{"compound": "NbRu4Sn3", "space_group": "No. 139", "method": "DFT-r2SCAN", "electric field gradient V_zz at Nb [×10²¹ V/m²]": 0.65, "Nb quadrupolar asymmetry parameter η_Q": 0.25, "abs(C_Q) for Nb [MHz]": 5.04, "highest Nb NQR frequency [MHz]": 0.835, "electric field gradient V_zz at Ru [×10²¹ V/m²]": 1.66, "Ru quadrupolar asymmetry parameter η_Q": 0.14}
{"compound": "Y2Cu3AuAl4", "space_group": "P-4m2", "method": "DFT-r2SCAN", "electric field gradient V_zz at Y [×10²¹ V/m²]": 2.85, "Y quadrupolar asymmetry parameter η_Q": 0.17}
{"compound": "Zr2AgSn", "space_group": "P4/mmm", "method": "DFT-r2SCAN", "electric field gradient V_zz at Sn [×10²¹ V/m²]": -10.6, "Sn quadrupolar asymmetry parameter η_Q": 0.00}
{"compound": "La4Mg", "space_group": "R-3m", "method": "DFT-r2SCAN", "electric field gradient V_zz at Mg [×10²¹ V/m²]": -0.13, "Mg quadrupolar asymmetry parameter η_Q": 0.00, "abs(C_Q) for Mg [MHz]": 0.630, "highest Mg NQR frequency [MHz]": 0.189}